GaN: GaN with 3 Be and 2 H added, and 3 Ga removed, in charge state −1, structure 4c6161 was studied in PBEsol, where its energy from the start equals -1.50 eV.